Y3Cu6Sn5 (Immm) by r²SCAN -> net magnetic moment 0.00 μB/atom
cubic Fe5Al8 (I-43m, No. 217) by r²SCAN -> volume 13.1 Å³/atom